Compound	Symmetry	System	Theory	Remark	Result
added Ir atom in a-ZnSnO3	-	q = -1, average of the lowest-energy sites of the cells	DFT-r2SCAN	a learned potential made the glass; charge or spin leaves the guest in some cells	Bader charge of Ir 0.41 e; net spin moment 0.0 μB
CoSi2	Fm-3m	Ir migration by the vacancy mechanism, on Co's site, paired with a vacancy of Co	DFT-r2SCAN	-	Bader charge of Ir (at the transition state) -2.44 e; magnetic moment of Ir (at the transition state) 0 μB; relaxation volume (at the transition state) 10.6 Å³; shortest Ir-Si distance (at the transition state) 2.38 Å; shortest Ir-Co distance (at the transition state) 2.75 Å
interstitial Ir atom in borosilicate glass with a B:Si ratio of 4:15	-	charge q = 0, average of all cells	DFT-r2SCAN	the glass is a bond-switching model	Bader charge of Ir (at the start of migration) -0.14 e; net spin moment (at the start of migration) 1 μB; distance from Ir to its nearest atom (at the start of migration) 1.88 Å; strain energy of the glass (at the start of migration) 5.92 eV